Computed values

Task: estimate the r2SCAN meta-GGA result for CdHg4SeTe4 (P1).
Answer: energy of mixing from Cd5SeTe4 and Hg5SeTe4 in the I-4 structure 1.670 meV/atom